Simulation summary

r2SCAN+rVV10 gives an isolated W adatom on Ta(110) with 25% Al in the top layer (remark: not checked against measurements; the added element's arrangement is assumed) a surface migration energy by the hopping mechanism, easiest direction of 1.502 eV and an activation energy for adatom exchange with a surface atom of 1.560 eV. DFT (PBEsol) predicts that an individual Ru adatom on Cu(100) in the presence of 0.25 ML of coadsorbed O (remark: not checked against measurements; a lower site may have been missed; the adatom is metastable, as it's lower once it enters or rearranges the surface; it may sink or react before it hops; functionals disagree on its spin; the added element's arrangement is assumed) has a surface migration energy by the hopping mechanism, easiest direction of 1.237 eV. r2SCAN+rVV10 gives an isolated Mo adatom on Co(0001) with 25% Ge in the top layer (remark: not checked against measurements; functionals disagree on its spin; the added element's arrangement is assumed) a surface migration energy by the hopping mechanism, easiest direction of 0.334 eV and an activation energy for adatom exchange with a surface atom of 0.504 eV. RPBE gives a single Ir adatom on W(110) under 3% of biaxial compression (remark: not checked against measurements) a surface migration energy by the hopping mechanism, easiest direction of 0.886 eV.